First-principles data

Within AM05, ZrRuFePb in F-43m, no. 216 is found to have an electronic DOS in a window of about ±0.2 eV centered on the Fermi energy of 0.260 states/eV per atom and an average v_F of 2.213 10⁵ m/s.

Within vdW-DF3-opt1, HfIrSn in F-43m, no. 216 is found to have an electronic DOS in a window of about ±0.2 eV centered on the Fermi energy of 1.338 states/eV per atom and an average v_F of 2.579 10⁵ m/s.

BaNiZn in P6_3/mmc, no. 194 was studied in HSE06, where its electronic DOS in a window of about ±0.2 eV centered on the Fermi energy equals 0.511 states/eV per atom.

CuNbAl2 in P4/mmm, no. 123 was studied in LDA, where its electronic DOS in a window of about ±0.2 eV centered on the Fermi energy equals 0.272 states/eV per atom and its average v_F equals 5.853 10⁵ m/s.